* (100) kesterite ZnAg2GeSe4 surface: r²SCAN+rVV10 surface energy σ 0.55 J m-2
* Mg16ZrTi7O32 in C2, (001) surface: r2SCAN surface energy σ 1.26 J m-2